r2SCAN predicts that Hg3Zn5S6Se2 (P3m1) (-1.6% biaxial strain in the (0001) plane) (remark: doubtful: the gap is so narrow that the bands may be crossed or inverted) has a computed smallest direct gap of 0.071 eV. PBEsol+U+SOC gives RbFeF6 (R-3m, No. 166) a net magnetic moment μ of 0.37 μB per atom. PBEsol predicts that Cd4SnSe5 (R-3m, No. 166) has a ΔE_f of -0.47 eV/atom. HSE06 predicts that Fe3As (P6_3/mmc, No. 194) has a volume per atom of 13.1 Å3/atom. MS2 predicts that L10 VIr has a D(E) averaged from about 0.2 eV below to about 0.2 eV above E_F of 1.036 states/eV per atom and a Fermi velocity averaged over the Fermi surface of 4.580 10⁵ m/s. LDA gives Sc4CoCu3 (P4/mmm, No. 123) (remark: doubtful) a net magnetic moment μ of 0.00 μB per atom. LDA gives ordered PtS1.5Te0.5 (Pm, No. 6) a D(E) averaged from about 0.4 eV below to about 0.4 eV above E_F of 0.222 states/eV per atom. HSE06 predicts that yttrium platinum borocarbide (I4/mmm, No. 139) has a volume per atom of 12.7 Å3/atom. SOGGA predicts that Pb5CdSe3S3 (P4/mmm, No. 123) has a computed band gap of 0.00 eV. PBEsol gives AuIn (Pnma) (+3.6% uniaxial strain along [100]) a D(E) averaged from about 0.2 eV below to about 0.2 eV above E_F of 0.309 states/eV per atom and a uniaxial stress (+ tensile, − compressive) of 0.345 GPa. GW (G0W0 from r2SCAN) predicts that SbSe2 (C2/m, No. 12) ((001) plane strained biaxially by +2%) has a computed smallest direct gap of 1.305 eV. r2SCAN+D3(BJ) gives C5H4Br2OS2 (C2/c) (at 3 GPa) (remark: without LO-TO splitting) a highest optical phonon frequency at Γ of 3221 cm-1. r2SCAN gives Ta3B4 (Immm, No. 71) ((001) plane strained biaxially by +2.4%) a D(E) averaged from about 0.2 eV below to about 0.2 eV above E_F of 0.266 states/eV per atom, a strain-induced change in total energy of 22.90 meV per atom and a mean biaxial stress (tension positive) of 14.26 GPa. r2SCAN+D3(BJ) gives SbGaSe2Te (R3m, No. 160) (under 2 GPa pressure) a lattice constant a of 3.905 Å, a cell length c of 56.01 Å, a calculated density of 6.424 g/cm^3, a nearest-neighbor distance averaged over all atoms of 2.746 Å, a shortest bond length from Te to its first coordination sphere of 2.655 Å and a longest Te bond length in the first coordination shell of 2.905 Å. SevenNet-0 (machine-learned potential) gives Cu2AlBS4 (P1, No. 1) a ΔE_f of -0.53 eV/atom. PBEsol predicts that Al3NbO7 (Pnma, No. 62) has a volume per atom of 12.6 Å3/atom. r2SCAN predicts that AuBGeS4 (I-4, No. 82) has an elastic modulus C13 of 58.65 GPa, an elastic modulus C33 of 95.78 GPa, an elastic modulus C44 of 4.20 GPa, an isotropic Poisson ratio (VRH) of 0.409, a polycrystalline longitudinal sound velocity of 4.033 km s⁻¹ and a speed of sound (shear waves, polycrystal) of 1.585 km s⁻¹. RPA@r2SCAN gives NbSi2O6 (P-31m, No. 162) a ΔE_f of -2.78 eV/atom. r2SCAN predicts that Bi2TeO6 (Aea2, No. 41) ((001) plane strained biaxially by -0.75%) has an electron effective mass of 0.49 m_e. PBEsol gives Zr3Te (I-4) a B_0 of 116 GPa. HSEsol+SOC predicts that CoCuAl2 (Cmme, No. 67) has a computed band gap of 0.00 eV. GAM predicts that KOsBr6 (R-3m, No. 166) (under 1 GPa pressure) has a volume per atom of 34.8 Å3/atom. r2SCAN gives HfPdCuIn (F-43m, No. 216) a volume per atom of 16.8 Å3/atom. HSE06 gives RbLi2BrCl2 (Immm, No. 71) (-1.6% uniaxial deformation along [010]) a volume per atom of 24.7 Å3/atom. r2SCAN predicts that Hf2N2Se (P6_3/mmc, No. 194) ((0001) plane strained biaxially by +0.8%) has a (0001) out-of-plane strain of -0.564 %. r2SCAN gives VMo2S4 (C2/m, No. 12) a ΔE_f of -0.97 eV/atom. PBEsol gives Ni5GeSi (P4/mmm, No. 123) ((110) plane strained biaxially by -1%) a D(E) averaged from about 0.2 eV below to about 0.2 eV above E_F of 0.249 states/eV per atom, a strain-induced change in total energy of 2.475 meV per atom and a mean biaxial stress (tension positive) of -3.406 GPa. HISS gives SnSi4O9 (C2, No. 5) a min. optical phonon freq. at Γ (imag. as negative) of 72.27 cm-1. HSE06 predicts that KAl6 (Pm-3m) has a B_0 of 32 GPa. vdW-DF3-opt2 predicts that ZnAu2Ga (P6_3/mmc, No. 194) (under 5 GPa pressure) has a volume per atom of 16.9 Å3/atom. MS-B86bl gives tantalum (Im-3m, No. 229) a D(E) averaged from about 0.2 eV below to about 0.2 eV above E_F of 1.324 states/eV per atom and a Fermi velocity averaged over the Fermi surface of 6.099 10⁵ m/s. PBEsol gives Na2Ga2SeTe3 (Fmm2, No. 42) ((010) plane strained biaxially by -1.2%) a lattice constant a of 6.573 Å, a lattice constant b of 11.44 Å, a cell length c of 11.08 Å, a calculated density of 5.159 g/cm^3, a nearest-neighbor distance averaged over all atoms of 2.728 Å and a shortest bond length from Ga to its first coordination sphere of 2.441 Å.